Formula	Space group	Case	experiment	Method	Result
Hg$_2$Mn$_2$STe$_3$	R3m	-	-	MACE-MPA-0 (machine-learned potential)	shear modulus (Hill average) 11.54 GPa; Young's modulus (Hill average) 31.54 GPa; elastic constant C11 60.95 GPa; elastic constant C12 33.95 GPa; elastic constant C13 26.73 GPa; elastic constant C33 58.43 GPa
AlAgRbF$_6$	C2	constrained to the RbAgGaF$_6$ lattice	-	HSE06	calculated band gap 0.00 eV
MgBa$_3$O	Pm-3m	(001) plane strained biaxially by +2%, remaining dimensions unchanged	-	HSE06	calculated band gap 0.00 eV
Hg$_4$SSe$_2$Te	I-42m	-	-	WC	volume 30.1 Å³ per atom
Al$_2$GaInSb$_4$	P-4m2	-	-	r2SCANh	calculated smallest direct gap 1.320 eV
LaPtSi	I41md	-1.5% biaxial strain in the (001) plane, other dimensions held	unstrained LaPtSi (tI12, I41md): band gap = 0 eV (a metal, no gap)	HSE06	calculated band gap 0.00 eV
Sn$_2$NiAuPd	P3m1	(10-10) plane strained biaxially by +1%, remaining dimensions unchanged	-	PBEsol	density of states within about 0.2 eV of the Fermi level 0.416 states/eV per atom; energy relative to the unstrained cell 2.913 meV/atom; mean in-plane stress, positive in tension 2.500 GPa
Ga$_2$AsSb	Cm	uniaxial strain ε = -1.5% along [100]	-	LDA	volume 24.7 Å³ per atom
Ba2PbSnSe3S	Pm	-1% uniaxial strain along [001]	-	PBEsol	mean transverse strain 0.327 %
AcCsTeSe	R3m	-	-	rev-vdW-DF2	volume 41.6 Å³ per atom
AuLiTe$_2$	P3m1	-	-	PBEsol	volume 27.4 Å³ per atom
Al$_2$TiIn$_3$Sb$_6$	Pmm2	-	-	N12	formation energy 0.06 eV per atom